1. N2SnZn (P-4m2, No. 115): the study of doping limits (r2SCAN, against HSE06's band edges) p-type Fermi level limit above E_v 0.83 eV, CBM energy minus n-type Fermi-level pinning energy -1.16 eV
2. CaFe16Ge7O32 (Cm, No. 8): r2SCAN+U cell volume per atom 10.9 A^3/atom
3. PRuSe (P21/c, No. 14): r²SCAN modulus of elasticity in shear 108 GPa, E 265 GPa
4. As2K2MgZn (Ibam, No. 72): DD-r2SCANH with spin-orbit coupling DD-r²SCANH direct–fundamental gap difference E_g,dir − E_g 0.04 eV
5. Cu2NiTh (R-3m, No. 166): r²SCAN net spin moment 0.00 μ_B/atom
6. AlAsO3 (R-3, No. 148): HSE computed bandgap energy 5.53 eV
7. CuInSe2 (Pbam, No. 55): r2SCAN+rVV10 computed bandgap energy 0.06 eV; vs expt.: CuInSe2 (chalcopyrite, I-42d): band gap = 1.0 eV (direct)
8. NaHf2Ta2Al13Si (P4/nmm): r²SCAN formation energy per atom -0.35 eV/atom